First-principles data

compound & space group & system & theory & remark & result \\
\hline
gas-phase dissociative electron ionization PH2(hmds) + e⁻ → PH2⁺ + hmds + 2 e⁻ & - & hmds: bis(trimethylsilyl)amido & B2GP-PLYP-D3(BJ)//ωB97X-D3(BJ) & not checked against measurements & reaction threshold energy from thermochemistry at 0 K 13.21 eV \\
CoAl & Pm-3m & under equibiaxial tensile strain in the (110) plane, relaxed along the normal & r²SCAN & run without spin, though a magnetic state lies lower at the highest stress & out-of-plane strain at 12% biaxial strain -7.2 %; out-of-plane strain at 13.1% biaxial strain -8.2 %; out-of-plane strain at 14% biaxial strain -9.1 %; out-of-plane strain at 15% biaxial strain -10.2 %; out-of-plane strain at 16% biaxial strain -11.4 % \\
the reaction CH3C(O)2CHC(CH)O* + O* → CH3C(O)2CHC(C)O* + OH* on Ir(100) & - & - & RPBE//rev-vdW-DF2 & - & reaction barrier referenced to the separately adsorbed reactants 1.10 eV \\
bare TiO2 anatase (101) surface & - & surface Ti atom (bonded to 5 O, and to O of the adsorbate; 0.9 Å below the adsorbate-free surface's top heavy atom; one of 2 alike) beside intact adsorbed Mo(CO)6, areal coverage of 0.86 per square nanometer & r²SCAN ΔSCF on r²SCAN+rVV10 geometries & its lab check passed, but had no case like this; its calibration, in a metal, may not carry over; less sure, as electrons probably drifted into a level that the hole pulls down; less sure for a transition metal in a compound & Ti 2p3/2 core-level binding energy (CLBE, from the surface's pre-adsorption vacuum level, aligned to one measured peak) 463.26 eV \\
beta-Ga2O3 & C2/m & Ca on Ga's site next to a vacancy of Ga, on the Ga site with 4 O neighbours at a mean 1.84 Å and the Ga site with 6 O neighbours at a mean 2.00 Å, net spin 1 μB at charge -1 and 0 μB at charge -2 & HSE & one charge is never the lowest (negative U); the carrier changes its orbital on the way; such barriers missed their lab check, and real ones can be far lower & Eb,n (classical, CC diagram, q = -1 before capture) 0.00 eV; Marcus activation energy for electron capture by the defect in charge state -1 0.00 eV \\
TiBr4(a) → TiBr3(a) + Br(a) on Al-terminated Al3Ti(110) predosed to a coverage of 17.1 H atoms/nm² & - & slab area 1.4 × 10⁻¹⁴ cm² per cell & harmonic transition-state theory on optB88-vdW//rev-vdW-DF2 & the same calculation in rev-vdW-DF2 missed its lab check on clean surfaces' barriers; the layer rearranges into a higher form than its reference, and a lower one may exist; the search may have missed a lower arrangement of the layer; may be too fast, as any rise to the separated fragments isn't counted & lg(k_fwd/s⁻¹) at 200 °C 6.3; lg(k_fwd/s⁻¹) at 300 °C 7.4; lg(k_fwd/s⁻¹) at 400 °C 8.2 \\
Pb-substituted perovskite BaTiO3 (2 Pb on Ba sites per 8 formula units) & - & single SQS supercell, relaxed to zero stress, Cm symmetry, pseudocubic lattice with a ≤ b ≤ c, monodomain at 0 K, strain clamped & r²SCAN+rVV10 with PBEsol's Born charges and ε∞ & this method missed its lab check; the cell is polar, so this may be a frozen ferroelectric's response & average static dielectric constant 119; εs along a 159; static εr along b 159; c-axis static κ 41.0 \\
amorphous oxide of Ga and Zn in the atomic ratio 5:1 & - & O atom (bonded to 2 Ga and 1 Zn; 2.68 Å from the defect) at an O vacancy (charge 0; the missing O was bonded to 3 Ga; nearest metals Ga at 1.6 Å, Ga at 1.7 Å, Ga at 2.3 Å, Ga at 3.2 Å and Ga at 3.3 Å) & r²SCAN & not checked against measurements; a learned potential made the glass; includes a lasting rearrangement of the glass; with the core hole its sign may differ & initial-state contribution to the O 1s binding energy shift from the average over O atoms in the defect-free film 0.13 eV; initial-state chemical shift of the O 1s XPS binding energy from the same atom's defect-free value 0.08 eV \\
a 5-atom Sn cluster on bare C54-TiSi2(001) & - & lowest form found, unreacted with the surface & GGA-PBEsol & the same calculation in r2SCAN+rVV10 missed its lab check; rests on an intact structure that is metastable against reacting with the surface; the thin slab distorts; the surface is metastable, as it has a lower form & cluster binding energy per atom vs. separated adatoms on the surface (positive = bound) -0.05 eV; reaction energy for cluster(N) → cluster(N−1) + isolated adatom, all adsorbed -0.01 eV; splitting energy into 3-atom + 2-atom adsorbed clusters 0.02 eV \\
amorphous Ta2O5 surface at a coverage of 4.7 OH per nm² & - & C atom (in C8H24N4Ta; bonded to 3 H and N; one of 8 alike) of the adsorbed product of the step O-H* + Ta(NMe2)5 → O-Ta(NMe2)4* + HNMe2, areal coverage of 0.79 per square nanometer & HSE06 ΔSCF on r²SCAN+rVV10 geometries & its lab check passed, but had no case like this; one small patch, and a learned potential made the glass; the surface is metastable, as it has a lower form; the product may have lower forms & C 1s core-level binding energy (CLBE, from the surface's pre-adsorption vacuum level, aligned to one measured peak) 289.77 eV \\
amorphous oxide of In and Zn in the atomic ratio 1:2 & - & O atom (bonded to 1 In and 3 Zn; 2.84 Å from the defect) at interstitial H (charge -1; as a hydroxyl; nearest metals Zn at 2.3 Å, In at 2.4 Å, Zn at 2.5 Å, Zn at 2.6 Å and In at 3.1 Å) & HSE06 on r²SCAN geometries & such values missed their lab check; a learned potential made the glass; it may ionize in a larger cell; metals trap two of the electrons, and in HSE06 such forms are almost never as stable as charge +1; includes a lasting rearrangement of the glass; the sign means little, as η is near 1 & oxygen-17 quadrupolar coupling C_Q 1.52 MHz \\
Se-substituted N dangling bond (two Al and one Ga back-bond) near the interface of SiO2 grown on the polar faces of Al0.25Ga0.75N & - & 1.0 Å deep in Al0.25Ga0.75N, interface 2, N-face (000-1) Al0.25Ga0.75N/SiO2 & HSE & one site in one model; includes a wider rearrangement of the stack; its depth differs with its charge; this method missed its lab check & defect transition level (+2/0) above EV of Al0.25Ga0.75N 0.50 eV \\
Si2CN4 & Aea2 & Br_N, site 8b, first coordination shell 1 × C, average site–C distance 1.21 Å & r²SCAN with HSE06 band edges & - & zero-phonon line for electron capture in charge state +2 5.17 eV; Franck-Condon shift dFC for capture of an electron by a center of charge +2 3.16 eV; mean phonon energy ħω for electron capture at q = +2 59 meV; classical barrier for electron capture by multiphonon emission at a center of charge +2 0.32 eV; photoluminescence linewidth at 300 K for recombination of a conduction-band electron with the defect in charge state +2 1.13 eV \\
bare cubic TaN(100), distorted & - & surface Ta atom (bonded to 5 N, and to N of the adsorbate; 0.3 Å below the adsorbate-free surface's top heavy atom; Ta-N 2.08 to 2.45 Å, Ta-adsorbate N 1.93 Å) beside reacted W(NtBu)2(NMe2)2 (split into C10H24N3W (on N and Ta) and C2H6N (on Ta)), coverage 0.65 per nm² & r²SCAN ΔSCF on r²SCAN+rVV10 geometries & its lab check passed, but had no case like this; the thin slab distorts; the surface is metastable, as it has a lower form; the slab is probably too thin, so it may be 0.4 eV off; its calibration, in a metal, may not carry over; other products may be lower & Ta 4f7/2 binding energy (referenced to the Fermi level, calibrated to one measured line) 24.66 eV \\
amorphous phase of In-Ga-Zn-O with 10:1:1 cation stoichiometry & - & In atom (neighbours O at 2.17, 2.20, 2.21, 2.29 and 2.31 Å; H at 1.81 Å; nearest metal In at 3.36 Å; 1.81 Å from the defect) at interstitial H (charge -1; as H on metal; nearest metals In at 1.8 Å, In at 2.6 Å, In at 2.9 Å, In at 3.0 Å and In at 3.1 Å) & r²SCAN & such values missed their lab check, which had only other elements; a learned potential made the glass; the structure isn't a minimum in HSE06; usually not the lowest form at this charge & C_Q(¹¹⁵In) -272 MHz; asymmetry parameter η of the electric field gradient tensor 0.55 \\
a single Nb adatom on bare AlN(10-10) & - & - & r²SCAN+rVV10 & this method missed its lab check on barriers; assumes that the spin changes freely along the path; functionals disagree on its spin & hopping diffusion barrier E_hop along the lowest-barrier direction 0.717 eV; Ea for hopping along the second-fastest diffusion direction 2.196 eV \\